- GB diffusion of H in the Σ5 (310)[001] symmetric tilt GB of fcc Al: RPBE (remark: the same calculation in r2SCAN missed its lab check) energy of the segregated solute minus that at its most stable site in bulk Al -0.27 eV